Simulation summary

r²SCAN+rVV10 run on CsPaOSe2 (P21/m) finished: ⟨V_Bader⟩(Cs) = 38.4 Å³, ⟨V_Bader⟩(Pa) = 19.9 Å³, ⟨V_Bader⟩(O) = 19.1 Å³, ⟨V_Bader⟩(Se) = 39.7 Å³
r²SCAN+rVV10 run on calcium magnesium bismuth phosphide (CaMg2BiP) (P3m1, No. 156) finished: ⟨V_Bader⟩(Ca) = 14.9 Å³, ⟨V_Bader⟩(Mg) = 7.2 Å³, ⟨V_Bader⟩(Bi) = 53.2 Å³, ⟨V_Bader⟩(P) = 44.3 Å³
r2SCAN meta-GGA run on Ir3Zn22 intermetallic (C2/m, No. 12) finished: ⟨V_Bader⟩(Ir) = 19.9 Å³, ⟨V_Bader⟩(Zn) = 13.7 Å³
r2SCAN meta-GGA run on Am4Al6PoO12 (I-43m, No. 217) finished: ⟨V_Bader⟩(Al) = 3.5 Å³, ⟨V_Bader⟩(Am) = 26.0 Å³, ⟨V_Bader⟩(Po) = 66.1 Å³, ⟨V_Bader⟩(O) = 18.5 Å³